Simulation summary

| formula | system | theory | remark | charge state stable for all Fermi levels in the Ge band gap [e] |
|---|---|---|---|---|
| interstitial H near the Ge(001)/Al2O3 interface | 0.2 Å into the Ge from interface 1, the upper (001) face of Ge against Al2O3, bonded to 1 O at charge +1, bonded to 1 Ge at charge -1 | HISS | one site in one model; shallow levels aren't counted; its depth differs with its charge | 1 |
| O vacancy close to the Ge(111)/GeO2 interface | distance to interface 1 = 3.0 Å, in a-GeO2, Ge coordination number 2 | HISS | one site in one model; shallow levels aren't counted | 0.00 |
| interstitial H near the interface of pseudomorphic Ge on Si(001) | 4.1 Å into the Si from interface 1, bonded to 2 Si at charge +1, bonded to 1 Si at charge -1 | HSE | one site in one model; shallow levels aren't counted | -1 |
| Ge DB (three Ge back bonds) with the DB atom replaced by N near the SiO2/Ge(001) interface | Ge side of interface 2, d = 1.0 Å | HISS | one site in one model; shallow levels aren't counted | 0.00 |